DFT results

Within r2SCAN, TaNbPdAu (#99) (remark: elastically unstable) is found to have a D_calc of 14.1 g/cc.
Within r2SCAN, BaAgGaGe2 (#119) is found to have a D_calc of 6.68 g/cc.
Within r2SCAN, RbNi(CN)2Cl (#139) is found to have a D_calc of 2.82 g/cc.
CaPt2ZnSi (#129) was studied in r2SCAN (remark: elastically unstable), where its D_calc equals 9.76 g/cc.
Fe5Pt3 (#12) was studied in r2SCAN, where its D_calc equals 13.2 g/cc.
Within r2SCAN+rVV10, RbAcSnS4 (#11) (remark: elastically unstable) is found to have a D_calc of 4.43 g/cc.
Within r2SCAN+U, Ca2Fe(BO3)2 (#12) is found to have a D_calc of 3.62 g/cc.
ZnAl2B28 (#1) was studied in r2SCAN, where its D_calc equals 2.89 g/cc.
Within r2SCAN, CaZr4Ir5 (#123) (remark: elastically unstable) is found to have a D_calc of 12.3 g/cc.
Within r2SCAN, Ti6RhIr5 (#12) is found to have a D_calc of 12.6 g/cc.
Within r2SCAN, Ba2MoO5 (#107) (remark: elastically unstable) is found to have a D_calc of 5.10 g/cc.
PtTi2Se6 (#12) was studied in r2SCAN+rVV10, where its D_calc equals 6.23 g/cc.
Within r2SCAN, CrV4Se8 (#216) (remark: elastically unstable) is found to have a D_calc of 5.36 g/cc.
Within r2SCAN, CeZn (Pm-3m) is found to have a D_calc of 6.85 g/cc.
Within r2SCAN, silver gallium oxide (AgGaO2) (#160) is found to have a D_calc of 7.50 g/cc.
Within r2SCAN, Ca2Ni3CuSn4 (#115) is found to have a D_calc of 6.62 g/cc.